Calculated properties

Crystal, Space group, Case, Functional, Remark, Result
cubic K4Sr28Sn11Bi28, "P23, no. 195", temperature: 300, Boltzmann equation in r²SCAN+rVV10, -, "Tr(κL)/3 at 300 K from DFT (r2SCAN) and the Boltzmann transport equation 0.29 W/(m K); lowest directional κL at 300 K (r2SCAN, phonon BTE) 0.29 W/(m K); lattice thermal conductivity anisotropy ratio κ_max/κ_min at 300 K (BTE, r2SCAN) 1.00; mean fractional phonon linewidth ⟨Γ/ω⟩ at T = 300 K from vdW-corrected r²SCAN 4.4 %; coherence fraction κC/(κP + κC) at 300 K in vdW-corrected r2SCAN 49 %"
HfAs2S2, R-3m, temperature: 300, Boltzmann equation in r²SCAN+rVV10, without scattering by electrons, "Tr(κL)/3 at 300 K from DFT (r2SCAN) and the Boltzmann transport equation 19.08 W/(m K); lowest directional κL at 300 K (r2SCAN, phonon BTE) 0.80 W/(m K); r2SCAN+rVV10 anisotropy ratio (max/min) of the lattice thermal conductivity at 300 K 35.1"
MgBe13Te14, P3, temperature: 300, Boltzmann equation in r²SCAN, -, "Tr(κL)/3 at 300 K from DFT (r2SCAN) and the Boltzmann transport equation 24.13 W/(m K); κ_lat along the lowest-conductivity axis (T = 300 K, r²SCAN) 20.6 W/(m K); lattice thermal conductivity anisotropy ratio κ_max/κ_min at 300 K (BTE, r2SCAN) 1.52; mean relative phonon linewidth at 300 K (BTE, r2SCAN) 0.41 %"
AlSbTe, Pnma, temperature: 300, Boltzmann equation in r²SCAN, -, "Tr(κL)/3 at 300 K from DFT (r2SCAN) and the Boltzmann transport equation 6.16 W/(m K); lowest directional κL at 300 K (r2SCAN, phonon BTE) 2.60 W/(m K); lattice thermal conductivity anisotropy ratio κ_max/κ_min at 300 K (BTE, r2SCAN) 4.47; mean relative phonon linewidth at 300 K (BTE, r2SCAN) 0.60 %; Wigner coherence term as a fraction of the total lattice thermal conductivity at 300 K (r2SCAN, Boltzmann transport) 1.00 %"
monoclinic CdZn3Sb8, "P21, no. 4", temperature: 300, Boltzmann equation in r²SCAN+rVV10, -, "Tr(κL)/3 at 300 K from DFT (r2SCAN) and the Boltzmann transport equation 4.32 W/(m K); lowest directional κL at 300 K (r2SCAN, phonon BTE) 3.75 W/(m K); lattice thermal conductivity anisotropy ratio κ_max/κ_min at 300 K (BTE, r2SCAN) 1.23; mean relative phonon linewidth at 300 K (BTE, r2SCAN) 1.17 %; Wigner coherence term as a fraction of the total lattice thermal conductivity at 300 K (r2SCAN, Boltzmann transport) 1.97 %"
orthorhombic Gd2YH3O3, "Imm2, no. 44", temperature: 300, Boltzmann equation in r²SCAN, without scattering by spins, "Tr(κL)/3 at 300 K from DFT (r2SCAN) and the Boltzmann transport equation 20.79 W/(m K); κ_lat along the lowest-conductivity axis (T = 300 K, r²SCAN) 18.3 W/(m K); lattice thermal conductivity anisotropy ratio κ_max/κ_min at 300 K (BTE, r2SCAN) 1.21"
monoclinic K2TlGaSn4, "Cc, no. 9", temperature: 300, Boltzmann equation in r²SCAN, -, "Tr(κL)/3 at 300 K from DFT (r2SCAN) and the Boltzmann transport equation 0.85 W/(m K); lowest directional κL at 300 K (r2SCAN, phonon BTE) 0.80 W/(m K); lattice thermal conductivity anisotropy ratio κ_max/κ_min at 300 K (BTE, r2SCAN) 1.16; mean relative phonon linewidth at 300 K (BTE, r2SCAN) 3.08 %; Wigner coherence term as a fraction of the total lattice thermal conductivity at 300 K (r2SCAN, Boltzmann transport) 15.36 %"
orthorhombic CaRe2N4, "Pnnm, no. 58", temperature: 300, Boltzmann equation in r²SCAN, -, "Tr(κL)/3 at 300 K from DFT (r2SCAN) and the Boltzmann transport equation 24.62 W/(m K); lowest directional κL at 300 K (r2SCAN, phonon BTE) 5.31 W/(m K); lattice thermal conductivity anisotropy ratio κ_max/κ_min at 300 K (BTE, r2SCAN) 6.50; mean relative phonon linewidth at 300 K (BTE, r2SCAN) 0.82 %; Wigner coherence term as a fraction of the total lattice thermal conductivity at 300 K (r2SCAN, Boltzmann transport) 0.58 %"
monoclinic GeSi8As7, "P2/m, no. 10", temperature: 300, Boltzmann equation in r²SCAN, -, "Tr(κL)/3 at 300 K from DFT (r2SCAN) and the Boltzmann transport equation 23.69 W/(m K); lowest directional κL at 300 K (r2SCAN, phonon BTE) 2.67 W/(m K); lattice thermal conductivity anisotropy ratio κ_max/κ_min at 300 K (BTE, r2SCAN) 18.37; mean relative phonon linewidth at 300 K (BTE, r2SCAN) 0.37 %; Wigner coherence term as a fraction of the total lattice thermal conductivity at 300 K (r2SCAN, Boltzmann transport) 0.47 %"
rhombohedral LaGa(BO3)2, "R-3, no. 148", temperature: 300, Boltzmann equation in r²SCAN, -, "Tr(κL)/3 at 300 K from DFT (r2SCAN) and the Boltzmann transport equation 4.04 W/(m K); κ_lat along the lowest-conductivity axis (T = 300 K, r²SCAN) 3.30 W/(m K); lattice thermal conductivity anisotropy ratio κ_max/κ_min at 300 K (BTE, r2SCAN) 1.32; mean relative phonon linewidth at 300 K (BTE, r2SCAN) 3.26 %; Wigner coherence term as a fraction of the total lattice thermal conductivity at 300 K (r2SCAN, Boltzmann transport) 9.91 %"
orthorhombic Cu2TiTe3, "Pmmn, no. 59", temperature: 300, Boltzmann equation in r²SCAN+rVV10, -, "Tr(κL)/3 at 300 K from DFT (r2SCAN) and the Boltzmann transport equation 1.72 W/(m K); lowest directional κL at 300 K (r2SCAN, phonon BTE) 0.58 W/(m K); lattice thermal conductivity anisotropy ratio κ_max/κ_min at 300 K (BTE, r2SCAN) 4.62; mean relative phonon linewidth at 300 K (BTE, r2SCAN) 2.33 %; Wigner coherence term as a fraction of the total lattice thermal conductivity at 300 K (r2SCAN, Boltzmann transport) 4.35 %"
tetragonal HgCdS2, "I-42d, no. 122", temperature: 300, Boltzmann equation in r²SCAN+rVV10, -, "Tr(κL)/3 at 300 K from DFT (r2SCAN) and the Boltzmann transport equation 0.66 W/(m K); lowest directional κL at 300 K (r2SCAN, phonon BTE) 0.63 W/(m K); lattice thermal conductivity anisotropy ratio κ_max/κ_min at 300 K (BTE, r2SCAN) 1.14; mean fractional phonon linewidth ⟨Γ/ω⟩ at T = 300 K from vdW-corrected r²SCAN 5.6 %; Wigner coherence term as a fraction of the total lattice thermal conductivity at 300 K (r2SCAN, Boltzmann transport) 21.71 %"